DFT results

## Ca2MgS3 (Cc, No. 9)
MACE-MPA-0 (machine-learned potential) results
cell volume per atom: 28.5 Å³ per atom